β-Si3N4 on Si(111) / r2SCAN with HSE06 band edges (remark: this method missed its lab check) / ΔEv (barrier for holes) 1.39 eV / IPE threshold 4.56 eV; vs lab value: the interface of Si with Si3N4 (amorphous): valence band offset 1.78 eV (in size, film, (001) face, face is that of the Si substrate)
TaSe₃(001) (P2₁/m) contact on SrMoO₄(101) (I4₁/a) / r2SCAN+rVV10 with HSE06 band edges (remark: this method failed a lab check: a barrier's change between two metals on one substrate) / Ec − EF at the interface 3.73 eV / EF − Ev at the interface 1.45 eV
NbP(001) (I4₁md) contact on BaNiO₃(112̄0) (P6₃/mmc) / r2SCAN+rVV10 with HSE06 band edges (remark: this method failed a lab check: a barrier's change between two metals on one substrate) / Ec − EF at the interface 0.38 eV / EF − Ev at the interface 2.81 eV
PdTe(101̄0) (P6₃/mmc) contact on RuIn₃(101) (P4₂/mnm) / r2SCAN+rVV10 with HSE06 band edges (remark: this method failed a lab check: a barrier's change between two metals on one substrate) / Ec − EF at the interface 0.24 eV / EF − Ev at the interface 0.32 eV
film of RbPrSe₂(101̄4) (R3̄m) on AlP(110) (F4̄3m) / r2SCAN+rVV10 / separation work 0.44 J/m^2 / d_min (film–substrate) 2.48 Å / interfacial dipole energy -1.08 eV
Na as an interstitial at the interface of GaP on Si(001), 0.84×10¹⁴ per cm² / r2SCAN meta-GGA / energy change on moving the impurity from bulk silicon to the interface 0.02 eV / E(solute at interface) − E(solute in bulk GaP) -0.13 eV
InAs₀.₄₃₇₅P₀.₅₆₂₅/GaP₀.₃₁₂₅Sb₀.₆₈₇₅ heterojunction grown on InP(001) / HSE06 with spin–orbit coupling / valence band offset (InAs₀.₄₃₇₅P₀.₅₆₂₅ relative to GaP₀.₃₁₂₅Sb₀.₆₈₇₅) -0.601 eV / computed Eg(InAs₀.₄₃₇₅P₀.₅₆₂₅) 0.896 eV
film of MoGe₂(001) (Pnma) on 6H SiC(0001)B / r2SCAN+rVV10 / d_min (film–substrate) 2.04 Å / interfacial dipole energy -0.61 eV
Im-3m Cs(110) on Immm Na2PtO2(001) / r2SCAN+rVV10 / d_min (film–substrate) 3.03 Å / interfacial dipole energy 0.89 eV
I4/mmm TiAl3(112) on R-3c Ga2O3(01-12) / r2SCAN+rVV10 (remark: this method failed a lab check: work of separation) / separation work 2.14 J/m^2
CdSnAs₂(110) (I4̄2d)/InGaSb₂(112) (P4̄m2) [zincblende (110)] stack, coincidence cell 2 / r2SCAN+rVV10 with dielectric-dependent hybrid r2SCAN band edges (remark: not checked against measurements) / valence band offset (CdSnAs₂ relative to InGaSb₂) -0.57 eV / conduction band offset (CdSnAs₂ relative to InGaSb₂) -0.44 eV
CuInS₂(110) (I4̄2d)/AlInP₂(100) (P4̄m2) [zincblende (110)] stack / r2SCAN+rVV10 with dielectric-dependent hybrid r2SCAN band edges (remark: not checked against measurements) / valence band offset (CuInS₂ relative to AlInP₂) 0.18 eV / conduction band offset (CuInS₂ relative to AlInP₂) -1.03 eV
film of Ni₃C(011̄2) (R3̄c) on AlF₃(112̄0) (R3̄c) / r2SCAN+rVV10 / d_min (film–substrate) 1.98 Å / interfacial dipole energy -1.41 eV
film of Sr₂ZnN₂(001) (I4/mmm) on MoS₂(0001) (P6₃/mmc) / r2SCAN+rVV10 / separation work 0.73 J/m^2 / d_min (film–substrate) 3.18 Å / interfacial dipole energy -2.91 eV
largely disordered AlTl/a-HfO₂ interface, interfacial oxygen 4.5 nm⁻² / r2SCAN meta-GGA (remark: a learned potential made the glass; this method failed its lab check) / eWF 3.731 eV
Eu deposited on AlGaN₂(0001̄) / r2SCAN meta-GGA / γ_int -0.14 J/m^2